r2SCAN molecular dynamics predicts that the recoil ejection of H2O from the surface of fluorinated monoclinic HfO2(001), with 7.6 bridging F per nm², then modified (added HF: 5.7 per nm²) (1.552 eV center-of-mass recoil of H2O along the outward normal, with its O atom 0.31 Å below the highest atom and 1 O-Hf bond to the substrate, cell area 1.06 nm², T = 0 K, one trajectory) (remark: may be off, as the trajectory didn't conserve energy well) has a z(13.3 fs) − z(0) for H2O of 0.51 angstrom, a z(29.8 fs) − z(0) for H2O of 1.02 angstrom, a z(50.8 fs) − z(0) for H2O of 1.53 angstrom, a z(73.3 fs) − z(0) for H2O of 2.01 angstrom, a z(100.3 fs) − z(0) for H2O of 2.50 angstrom and a z(130.3 fs) − z(0) for H2O of 3.00 angstrom.